DFT results

1. α-cristobalite SiO2(101) with 4.9 single silanols per nm², band of the O-H stretch of OH bonded to Si (one mode per cell) at the reacting site after the step O-H* + Hf(OMe)4 → O-Hf(OMe)3* + MeOH, 1.6 nm² cell: r2SCAN+rVV10 (remark: such values missed their lab check in r2SCAN+rVV10; the product may have lower forms) harm. freq. 3807 cm⁻¹, Morse estimate of the anharmonic vibrational wave number 3621 cm⁻¹, vibrational wavenumber in the harmonic approximation with hydrogen exchanged for deuterium 2772 cm⁻¹
2. amorphous In-Ga-Zn oxide (In:Ga:Zn = 5:1:6), Zn atom (bonded to 4 O; 3.88 Å from the defect) at interstitial H (charge -1; as a hydroxyl; nearest metals Zn at 2.4 Å, Zn at 2.5 Å, Zn at 2.5 Å, Ga at 2.7 Å and In at 2.8 Å): r2SCAN meta-GGA (remark: not checked against measurements; a learned potential made the glass; it may ionize in a larger cell; metals trap two of the electrons, and in HSE06 such forms are almost never as stable as charge +1; includes a lasting rearrangement of the glass; without the cell's charged background, about 0.2 eV higher per unit of positive charge; with the core hole its sign may differ) initial-state chemical shift of the Zn 1s binding energy from its mean in the defect-free film 0.16 eV, initial-state zinc 1s core-electron binding energy minus that of the same atom without the defect -0.08 eV
3. 3C-SiC (F-43m) with As on 3.7% of the Si sites (1.8×10²¹ cm⁻³), periodic array of neutral dopants, at the undoped r2SCAN lattice, no spin-orbit coupling: HSE06 on r2SCAN geometries (remark: this method missed its lab check) Fermi energy measured from the top of the valence band 2.891 eV, m*_opt (electrons) 0.369 mₑ, bare plasma energy 2.59 eV
4. a-Al2O3 (7.2 OH/nm²), Cl atom (in HCl, which has no bond to the surface; bonded to H) of reacted PCl3 (split into Cl2P (on O) and HCl (with H from the slab, with no bond to the surface)), at a coverage of 0.90/nm²: HSE06 ΔSCF on r2SCAN+rVV10 geometries (remark: its lab check passed, but had no case like this; one small patch, and a learned potential made the glass; the surface is metastable, as it has a lower form; other products may be lower) Cl 2p3/2 XPS peak position on a binding-energy scale zeroed at the adsorbate-free surface's vacuum level and calibrated with one measured line 206.07 eV
5. amorphous Si3N4 with 4.3 NH2 and 4.3 NH per nm², GeCl4 adsorbed, 1.16 nm² cell: r2SCAN+rVV10 (remark: includes a surface proton's move; one patch of a glass that a learned potential made; the slab has a lower form) adsorption-induced change in cell dipole moment, positive with the positive end outward -1.14 e Å, zero-point energy correction to the adsorption energy 0.08 eV, harmonic adsorption entropy at 250 °C and 1 bar -172 J/(mol K)
6. amorphous InGaZnO4 quenched at 270 K/ps, O atom (bonded to 1 In and 2 Ga; 3.21 Å from the defect) at an O vacancy (charge +2; the missing O was bonded to 1 In, 1 Ga and 2 Zn; nearest metals In at 2.4 Å, Zn at 2.4 Å, Ga at 2.6 Å, Zn at 3.0 Å and Zn at 3.2 Å): HSE06 on r2SCAN geometries (remark: such values missed their lab check; a learned potential made the glass) NQCC C_Q for ¹⁷O 5.45 MHz
7. bare Si(100), with buckled dimers (p(2×2)), Pt atom (bonded to 4 C, and to Si of the surface) of intact adsorbed Pt(MeCp)Me3, coverage 0.85 per nm²: HSE06 ΔSCF on r2SCAN+rVV10 geometries (remark: not checked against measurements; partly dissociated, with a bond stretched by over 18%; at best metastable, as a reacted form is lower; less sure, as electrons probably drifted into a level that the hole pulls down; less sure for a transition metal in a compound) core-level Pt 4f7/2 binding-energy shift (relative to Pt bonded to 8 C in gaseous Pt(MeCp)Me3) -0.47 eV
8. bare monoclinic HfO2(001), surface Hf atom (bonded to 5 O, and to N of the adsorbate; 0.8 Å below the adsorbate-free surface's top heavy atom) beside intact adsorbed aniline, coverage 0.95 per nm²: PBEsol ΔSCF on r2SCAN+rVV10 geometries (remark: its lab check passed, but had no case like this; the surface is metastable, as it has a lower form; less sure for a transition metal in a compound) Hf 4f7/2 BE shift from the substrate signal -0.04 eV
9. second transition state in the aqueous cleavage of the Ge-O bond of Ge(OH)3-OSi(OH)3 (a cluster model of SiGe's oxide) by HF, 3 further explicit waters, etchant at 1 mol/L, associative path; at this point: H transfer: B3LYP-D4/C-PCM germanium–oxygen separation along the bond to the leaving group 1.975 Å, imaginary-mode frequency νi (magnitude) 367 cm⁻¹
10. gaseous VI4, name: vanadium tetraiodide: ωB97X-D3(BJ) net atomic charge of vanadium in the Hirshfeld scheme 0.11 e, partial charge per I atom (Hirshfeld) -0.03 e, net Hirshfeld spin population at the V site 1.07, spin population (Hirshfeld) of each iodine atom -0.02
11. asymmetric 44.4° grain boundary (1 -11 5)/(-1 -1 1) (Σ21) in bcc Mo: DFT (PBEsol) (remark: not checked against measurements) γGB 2.12 J/m^2
12. a-InGaZnO (In:Ga:Zn = 1:1:2), O atom (bonded to 1 In, 1 Ga and 1 Zn; 2.85 Å from the defect) at interstitial H (charge -1; as H on metal; nearest metals Ga at 1.6 Å, Zn at 2.1 Å, Zn at 3.0 Å, In at 3.2 Å and Zn at 3.3 Å): r2SCAN meta-GGA (remark: not checked against measurements; a learned potential made the glass; usually not the lowest form at this charge; includes a lasting rearrangement of the glass; without the cell's charged background, about 0.2 eV higher per unit of positive charge; with the core hole its sign may differ) initial-state chemical shift of the O 1s binding energy from its mean in the defect-free film -0.24 eV, initial-state oxygen 1s core-electron binding energy minus that of the same atom without the defect 0.10 eV